HISS run on Ga dangling bond (backed by two As and one O) with Si in place of the Ga near the interface of Al2O3 on Ga-terminated GaAs(001), GaAs side, 0.7 Å from interface 1, i.e. the upper (001) face of GaAs with cation termination meeting Al2O3 (remark: one site in one model; one charge is only metastable; the same calculation in HSE06 missed its lab check) finished: thermodynamic charge transition level ε(0/-1) referenced to the GaAs valence band maximum = 2.51 eV
PBE0-D3(BJ)/SMD//B3LYP-D4 run on Si-H cleavage reaction between the F⁻ anion and silicon in aqueous media (cluster model: SiH(SiH3)(OH)-H), with 3 extra explicit water molecules and 1 M etchant, via an associative route (remark: this method missed its lab check; no saddle was found, so a constrained structure stands in for it) finished: Gibbs energy of activation Δ‡G for TS1 measured from the isolated reactants (formation of the Si-F bond, 25 °C) = 49.2 kJ mol⁻¹
rev-vdW-DF2 run on amorphous InGaZnO4 surface with 6.9 OH groups per nm², band of the antisymmetric deformation of CH3 bonded to C (6 modes per cell) at the reacting site after the step O-H* + Si(OEt)4 → O-Si(OEt)3* + EtOH, supercell cross-section 1.2 nm² (remark: not checked against measurements; one small patch, and a learned potential made the glass; the product may have lower forms) finished: I_IR per cell (E ⊥ surface) = 6.6 km/mol
HSE06 ΔSCF run on SiO2 on 4H-SiC(11-20), Si atom (bonded to 2 O at 1.62 to 1.68 Å, 1 C at 1.94 Å and 1 Si at 2.43 Å; 1.3 Å from the defect's centre; 0.6 Å into the amorphous SiO2 from the interface) at an O vacancy (charge 0; 0.6 Å into the amorphous SiO2 from the interface) in a stack (remark: atoms' shifts narrowly missed their lab check; one small model of the interface; the frozen core made Si's shifts 12% too large in test molecules) finished: change in the same atom's Si 2p binding energy on introducing the defect = -0.63 eV
rev-vdW-DF2 run on the reaction Al(acac)I2* → Al(acac)I* + I* on Al-terminated Ni2Al3(10-11), acac: acetylacetonate (remark: this method puts whole depositions too far uphill) finished: reaction energy at infinite separation of the adsorbed species = -0.65 eV
r2SCAN+rVV10 run on β-Si3N4(0001) with 6.0 NH2 and 6.0 NH per nm², band of the wag of NH2 bonded to Ru and Si (mixed with the twist of NH2 bonded to Ru and Si; one mode per cell) at the reacting site after the step Ru(chd)(CO)3 → Ru(chd)(CO)2* + CO (chd = 1,3-cyclohexadiene), 1.5 nm² cell (remark: the product may have lower forms) finished: band composition (share of the assigned motion) = 71 %
B3LYP-D4/C-PCM run on Si(OH)3-NHSiF3 cluster model of silicon nitride at the second transition state of H3PO4-mediated Si–N bond hydrolysis in water, 3 further explicit waters, etchant at 1 mol/L, associative path; at this point: H transfer finished: distance between the central Si and the leaving N = 2.047 angstrom, imag. freq. (abs. value) = 704 1/cm
r2SCAN on HSE06 geometries run on hexagonal boron nitride, substitutional Si impurity at the B site (Si_B), at the measured lattice, charge 0, spin 1/2, about C3v symmetry, nucleus: N with 2 B at 1.43 Å and 1 Si at 1.69 Å, 1.69 Å from the atom with the most spin, mean of 3 alike finished: C_Q(¹⁴N) = -1.33 MHz, atomic spin population (Voronoi partitioning) = 0.065 electrons
PBE0-D3(BJ)//ωB97X-D3(BJ) run on gaseous Mn(SiH3)(CO)4, name: tetracarbonyl(silyl)manganese (remark: not checked against measurements; the double hybrid and the other functionals disagree) finished: vertical electron affinity = 2.29 eV
GGA-PBEsol run on Re diffusion along the Σ11 (113)[1-10] symmetric tilt grain boundary in fcc Rh (remark: the same calculation in r2SCAN missed its lab check) finished: excess energy of Re on a substitutional site over the most favorable Re configuration there = 0.00 eV, substitutional rhenium–rhodium vacancy pair energy relative to the most stable rhenium state there = 1.71 eV
DD-r2SCAN run on rutile titanium dioxide (P42/mnm, #136), substitutional Hg impurity at the Ti site (Hg_Ti), net spin moment: 1 μB for charge -1, 0 μB for charge -2 (remark: one charge is never the lowest (negative U); depends on the cell's size; the host also self-traps holes; such barriers missed their lab check, and real ones can be far lower) finished: classical hole trapping barrier from configuration-coordinate potential energy curves, defect charge -2 before capture = 0.00 eV, E_b (Marcus), hole capture, q = -2 = 0.00 eV
LDA run on Pb-doped Sr5Ti4O13 (Ruddlesden-Popper phase, 2 Sr replaced per 2 formula units), lowest-energy arrangement among those sampled, no residual stress, space group P-1, a ≤ b on the ideal RP lattice, single domain, 0 K, constant-strain conditions (remark: the same calculation in r2SCAN+rVV10 missed its lab check; functionals disagree over twofold along one direction) finished: lowest principal value of the static dielectric constant κ = 88.9, intermediate principal static dielectric constant = 155, static relative permittivity ε_r (maximum principal value) = 245
r²SCAN run on amorphous indium gallium zinc oxide with an atomic ratio of In:Ga:Zn = 1:2:1, O atom (bonded to 1 In and 2 Ga; 2.96 Å from the defect) at an O vacancy (charge +2; the missing O was bonded to 1 In, 1 Ga and 1 Zn; nearest metals Zn at 2.4 Å, Ga at 2.8 Å, In at 2.9 Å, Ga at 3.1 Å and Ga at 3.2 Å) (remark: such values missed their lab check; a learned potential made the glass) finished: C_Q (e²qQ/h) of ¹⁷O = 6.05 MHz, η_Q = 0.15
r2SCAN ΔSCF on HSE06 geometries run on amorphous Al2O3 on amorphous InGaZn4O7, Zn atom (bonded to 2 O at 2.00 to 2.15 Å and 1 Al at 2.77 Å; 1.2 Å from the defect's centre; 0.6 Å into the amorphous InGaZn4O7 from the interface) at an O vacancy (charge 0; 0.1 Å into the amorphous Al2O3 from the interface) in a stack (remark: atoms' shifts narrowly missed their lab check; one small model of the interface; includes a wider rearrangement of the stack) finished: Zn 2p core-level shift with respect to the mean binding energy in the interior of a-InGaZn4O7 without the defect = 0.11 eV
LAK with a full core hole on r2SCAN geometries run on a-In-Ga-O (cation ratio In:Ga = 1:1), O atom (neighbours Ga at 1.93 Å (which has 6 O), In at 2.09 Å (5 O), In at 2.12 Å (6 O)), quenched, defect-free, sample ID 5, 1 eV broadening applied, energy calibrant: measured ZnO peak (remark: not checked against measurements; a learned potential made the glass) finished: O K-edge σ_abs at peak 1 of 2 = 0.82 Mb, oxygen K-edge photoabsorption cross section at peak 2 of 2 = 0.71 Mb
PBEsol ΔSCF on r2SCAN geometries run on m-zirconia, Si-Ta pair (Si_Zr–Ta_Zr), charge +1, atom: O with 1 Si at 1.69 Å and 3 Zr at 2.41 to 2.84 Å, 1.7 Å from the defect (remark: such values missed their lab check) finished: O 1s binding energy shift with respect to the corresponding site in the pristine bulk = 0.50 eV, O 1s core-level shift with respect to the site-averaged pristine bulk value = 0.72 eV
HSE06 on r2SCAN geometries run on a-Ga-Zn-O (cation ratio Ga:Zn = 1:2), Zn atom (bonded to 4 O; 2.09 Å from the defect) at an O vacancy (charge +2; the missing O was bonded to 2 Ga and 2 Zn; nearest metals Zn at 2.1 Å, Ga at 2.2 Å, Ga at 2.5 Å, Zn at 2.6 Å and Zn at 3.1 Å) (remark: such values missed their lab check; a learned potential made the glass; includes a lasting rearrangement of the glass; the sign means little, as η is near 1) finished: ⁶⁷Zn C_Q = -17.9 MHz
HSE run on wurtzite AlN (P63mc), K on Al's site, charge -1, spin 1/2, about Cs symmetry, nucleus: Al with 4 N at 1.87 to 1.91 Å, 1.91 Å from the atom with the most spin (remark: the isotropic part lacks core polarization) finished: smallest-magnitude principal component of A(²⁷Al) = -20.3 MHz, intermediate-magnitude principal component of A(²⁷Al) = -22.5 MHz, ²⁷Al principal hyperfine constant A_ii (largest in magnitude) = -22.9 MHz
RPBE//rev-vdW-DF2 run on CH3* → CH2* + H* on Si-terminated PtSi(011) (b < a < c) with 15.8 Si nm⁻² preadsorbed, cell cross-section 1.58 nm^2 (remark: the barrier may be too high, as the path starts above the reactants' lowest state; the surface itself rearranges; the search may have missed a lower arrangement of the layer) finished: ΔE_TS relative to the clean surface (gas-phase reference for both) = 0.42 eV
RPBE run on diffusion of the pair of substitutional P and a vacancy on Cu sites along the Σ5 (310)[001] symmetric tilt grain boundary in θ-CuAl2 (remark: not checked against measurements; a path might leave an antisite behind; a lower path may exist) finished: E_m along [1-30] = 2.08 eV, migration barrier along the easiest direction, referenced to bulk = 0.07 eV, migration barrier in the easiest direction minus the bulk's, plus the segregation energy = -0.49 eV
RPBE ΔSCF on r2SCAN+rVV10 geometries run on pristine cobalt (0001) substrate, O atom (in C11H10Co2O5; bonded to C; O-C 1.14 Å) of the adsorbed product of the step CCTBA → CO* + C11H10Co2O5* (CCTBA dissociates at its Co-C bond), surface coverage 1.19 nm⁻² (remark: its lab check passed, but had no case like this; the product may have lower forms; a charge-transfer final state, so the main line may lie higher) finished: binding energy of the O 1s photoemission line (zero at the Fermi level, calibrated using one measured line) = 532.56 eV
HSE run on ordered Hf0.5Zr0.5O2 (Pc, #7), substitutional Ta impurity at the Hf site (Ta_Hf), polar orthorhombic phase, Hf and Zr in alternate (001) planes, charge 0, spin 1/2, about C1 symmetry, nucleus: O with 1 Ta at 2.09 Å, 2 Zr at 2.14 to 2.25 Å and 1 Hf at 2.28 Å, 2.09 Å from the atom with the most spin finished: Fermi contact hyperfine coupling a_iso of ¹⁷O = 2.48 MHz, anisotropic ¹⁷O hyperfine coupling constant b (A∥ = a + 2b) = -2.51 MHz, quadrupolar coupling constant χ of oxygen-17 = -1.65 MHz, quadrupolar asymmetry parameter η_Q = 0.77, atomic spin population (Voronoi partitioning) = 0.025 electrons
G0W0@ωB97X-D3(BJ)//ωB97X-D3(BJ) run on gaseous Ru(allyl)2(cod), name: bis(allyl)(1,5-cyclooctadiene)ruthenium (remark: not checked against measurements) finished: binding energy of the occupied level numbered 1 from the HOMO, degenerate sets counted once = 7.6 eV, binding energy of the occupied level numbered 2 from the HOMO, degenerate sets counted once = 7.8 eV, binding energy of the occupied level numbered 3 from the HOMO, degenerate sets counted once = 7.8 eV, binding energy of the occupied level numbered 4 from the HOMO, degenerate sets counted once = 8.1 eV, binding energy of the occupied level numbered 5 from the HOMO, degenerate sets counted once = 8.9 eV, binding energy of the occupied level numbered 6 from the HOMO, degenerate sets counted once = 9.3 eV
HSE06-D3(BJ)//r2SCAN+rVV10 with a ωB97M-V cluster correction run on α-cristobalite SiO2(101) surface with 4.9 single silanol groups/nm², reaction O-BEt2* + NH3 → O-BEt(NH2)* + C2H6 (co-reactant's ligand exchange; following O-H* + BEt3 → O-BEt2* + C2H6; the grafted B is bonded to one O of the surface), slab area 1.63 nm² per cell (remark: not checked against measurements) finished: adsorption energy E_ads of the reactant (negative = exothermic) = -0.85 eV, E(separated products) − E(separated reactants) = -1.20 eV, reaction energy ΔE_r before product desorption, referenced to the separated reactants = -1.16 eV, E_des of the gas-phase product = -0.03 eV